Computed values

At the r2SCAN+rVV10 level, substitutional vanadium on the Ge site in rhombohedral germanium telluride shows a shortest V–Te bond length, q = 0 of 2.85 Å and a distance of the V atom from the lattice site, charge 0 of 0.23 Å.